1. FeNi4Pt4 (I4/mmm): PET-OMat-S (machine-learned potential) elastic stiffness constant C44 120.4 GPa, highest Γ-point phonon frequency of the simulation cell 255.7 cm^-1, formation energy referenced to the I4/mmm phases of Fe₅Pt₄ and Ni₅Pt₄ -56.50 meV atom⁻¹, Poisson's ratio (Voigt–Reuss–Hill average) 0.303, polycrystalline longitudinal sound velocity 4.589 km/s, aggregate shear-wave velocity VS 2.438 km/s
2. RuIr₅(110) surface (P4/mmm), 3.8 Å film: DFT (PBEsol) density of states within about 0.2 eV of the Fermi energy 1.841 states/eV per atom
3. infinite-layer CaCuO₂, neutral Oᵢ, 32-atom cell, from the pure elements: r2SCAN+D4 E_form 0.8 eV
4. YNi₂Ga, (112̄0) slab, about 12 Å thick (on the ordered crystal's own axes), with In for the outermost Ga: HSE06 hybrid DFT computed band gap Eg 0.0 eV
5. Ta₂W₂MoS₁₀ (Cm), two-dimensional (2D) nanosheet, 1 layer: HISS computed band gap Eg 0.7 eV
6. RbK₃Cl₈ (P1): GW (G0W0 from r2SCAN) computed band gap Eg 5.4 eV
7. MoCo₂Al(110) surface (Fm3̄m), 10.3 Å film: HSE06 hybrid DFT (remark: doubtful) vacuum work function 4.9 eV
8. SrNbO₃ (I4/mcm): r2SCAN meta-GGA density of states within about 0.4 eV of the Fermi energy 0.254 states/eV per atom
9. Co₈NiAg (P3m1): OFR2 density of states within about 0.4 eV of the Fermi energy 0.826 states/eV per atom, spin polarization near EF -62.64 %, max. atomic spin moment ms 1.755 Bohr magnetons
10. NbIr (P4/mmm), W_Nb, 6.25% W: r2SCAN meta-GGA density of states within about 0.4 eV of the Fermi energy 0.753 states/eV per atom
11. CdHgSSe (Cm), As_S (site 1 of 4), 1 in 8: SOGGA11-X (remark: doubtful) total magnetization of the cell 0.000 Bohr magnetons, max. atomic spin moment ms 0.000 Bohr magnetons
12. Nb₄GeSe₈ (C2/m): vdW-DF2 density of states within about 0.4 eV of the Fermi energy 0.536 states/eV per atom
13. Mo3Co3Al2 (R32), (10-10) surface, 4.0 Å film: r2SCAN meta-GGA vacuum work function 4.3 eV
14. Ba2HgSb2 (Cmc21), (100) surface, 9.7 Å film: vdW-DF-cx EA 2.3 eV
15. Fe₅Al (C2/m), Pt_Fe (next to 8 Fe), 1 in 20: r2SCAN meta-GGA density of states within about 0.4 eV of the Fermi energy 0.565 states/eV per atom, spin polarization near EF -40.09 %, total magnetization of the cell 49.98 Bohr magnetons, max. atomic spin moment ms 2.863 Bohr magnetons
16. 1T-PtSe₂ (P3̄m1), Mg_Pt, 11.1% Mg: r2SCAN+D3(BJ) lattice parameter along the a axis 3.745 Å, unit cell dimension c 5.213 Å, doped-site bond distance d_avg, averaged over the 6 nearest neighbours 2.621 Å, ΔV/V (per-atom volumes) 0.551 %